According to HSE06, ZnIr$_{2}$Fe [R$\bar{3}$m] (up-up-down-down spin configuration) has a theoretical E$_{g}$ of 0.00 eV.

According to r2SCAN, PdTi$_{2}$ZrSi$_{4}$ [Pm] ((010) plane strained biaxially by +1.6%) has a V/N of 15.9 Å^3/atom.